Calculated properties

[r²SCAN] CaAl2O4 (calcium monoaluminate) (space group P2_1/m), Ga substitutional on Ca, 1-in-4 replacement: total spin moment per cell = 1 μB, largest on-site spin moment = 0.439 μB